Within DFT-r2SCAN, Co on the Ni site at the (110) twin boundary in MnP-type NiSi (Γ = 1/0.68 atoms/nm²) (remark: not checked against measurements) is found to have a segregation energy at the most stable site, relative to a substitutional site in bulk NiSi (negative = favorable segregation) of -0.01 eV.